Computed values

PBEsol run on Si: the Si(001) surface with 1 Cl, 1 Ge and 3 Si added, structure 0b6c22 finished: energy from the start = -1.48 eV
r2SCAN run on HfO2: monoclinic HfO2 with 1 Al added, and 1 Hf and 2 O removed, in charge state +1, structure d1b8ed finished: energy from the start = -0.08 eV